We ran DFT (PBEsol) on La2RhNiB2N2 [No. 115] and found that its density of states within about 0.2 eV of the Fermi level is 0.282 states/eV per atom, its shear modulus (Hill average) is 77.49 GPa, its Young's modulus (Hill average) is 202.7 GPa, its elastic constant C11 is 252.4 GPa, its elastic constant C12 is 137.6 GPa and its elastic constant C13 is 128.7 GPa.
We ran DFT (PBEsol) on Ba2CuO3 [Immm] (+1% uniaxial strain along [001]) (remark: without LO-TO splitting) and found that its highest zone-center phonon is 454 cm⁻¹.